Simulation summary

We ran r²SCAN + spin-orbit coupling + a Boltzmann size-effect model on Sc3MgRu2 (P4/mmm) (averaged over orientations, single crystal with fully diffuse surfaces) (remark: not checked against measurements; its bulk resistivity comes from a calculation that missed its lab check) and found that its film resistivity ρ at t = 5 nm, T = 295 K is 25.6 μΩ·cm, its film resistivity ρ at t = 10 nm, T = 295 K is 19.0 μΩ·cm, its film resistivity ρ at t = 20 nm, T = 295 K is 15.5 μΩ·cm and its film resistivity ρ at t = 50 nm, T = 295 K is 13.5 μΩ·cm.
When the gas-phase reaction SiCl3OC(CH3)(CHC(CH3)(O)) → CH3C(O)CHCCH2 + SiCl3OH is calculated with r²SCAN-D4//PBE0-D3(BJ) (remark: not checked against measurements), the ΔHr(T = 298 K) is 136.0 kJ/mol.
We ran DD-PBE0 on HSE06 geometries on titanium at the zirconium position (TiZr) in baddeleyite (ZrO₂) (charge -2, spin 1, about C1 symmetry, nucleus: Zr with 7 O at 1.98 to 2.32 Å, 3.93 Å from the atom with the most spin) and found that its Voronoi atomic spin population ρ is 0.020 electrons.
When BaCu2P4 (Fddd) (r2SCAN structure, axes a < b < c) is calculated with PBEsol, the areal ballistic conductance for transport normal to the (001) plane is 0.108 ×10¹⁵ S/m², the areal ballistic conductance for transport normal to the (100) plane is 0.113 ×10¹⁵ S/m², the areal ballistic conductance for transport normal to the (010) plane is 0.122 ×10¹⁵ S/m², the areal ballistic conductance for transport normal to the (110) plane is 0.120 ×10¹⁵ S/m², the areal ballistic conductance for transport normal to the (101) plane is 0.114 ×10¹⁵ S/m² and the areal ballistic conductance for transport normal to the (011) plane is 0.123 ×10¹⁵ S/m².
When the second intermediate in the aqueous cleavage of the Ge-O bond of GeF3-OSiH3 (a cluster model of SiGe's oxide) by HF (3 further explicit waters, etchant at 1 mol/L, associative path; at this point: adduct) is calculated with ωB97M-V/SMD//B3LYP-D4, the Wiberg bond order (WBO) of the germanium–oxygen bond to the leaving group is 0.54, the IAO partial charge of the central Ge is 1.85 e and the IAO-derived partial atomic charge on the O being displaced is -0.94 e.
We ran LAK on r²SCAN geometries on an In atom (bonded to 5 O; 3.66 Å from the defect) at an O vacancy holding two H (charge 0; as two H on metals; the missing O was bonded to 2 In and 2 Zn; nearest metals In at 2.0 Å, Zn at 2.2 Å, In at 2.3 Å, Zn at 2.5 Å and Zn at 3.5 Å) in amorphous InGaZnO₄ with a low mass density of 5.53 g cm⁻³ (remark: such values missed their lab check, which had only other elements; a learned potential made the glass) and found that its ¹¹⁵In NMR quadrupolar coupling parameter C_Q is 227 MHz.
We ran ωB97X-D3(BJ) on gaseous RuOF2 (name: difluorooxoruthenium) and found that its E_ZPE is 0.184 eV.
When the reaction OH* + PhCOOH → C7H5O2* + H2O (PhCOOH = benzoic acid) on methylated amorphous SiO2 (a model of SiOCH), with 2.8 Si-CH3 and 1.4 OH per nm² (1.45 nm² cell) is calculated with r²SCAN+rVV10 (remark: this method missed its lab check on barriers; one patch of a glass that a learned potential made; the slab may have a lower form), the surface reaction barrier starting from the adsorbed state is 1.03 eV and the apparent barrier (transition state vs. separated reactants) is 0.13 eV.